DFT results

Q: What does HSE06@PBE give for zinc-blende ZnO (+0.8% [111] uniaxial strain)?
A: The calculated bandgap energy is 2.34 eV.
Experiment gives unstrained ZnO (zinc blende, F-43m) a band gap of 3.27 eV.

Q: What does DFT-LDA give for FePtNi₆ (space group Pmm2) (+1% equibiaxial strain in (001))?
A: The electronic DOS in a window of about ±0.2 eV centered on the Fermi energy is 1.289 states/eV per atom, the spin polarization around the Fermi energy is -68.57 % and the largest on-site spin moment is 2.873 μ_B.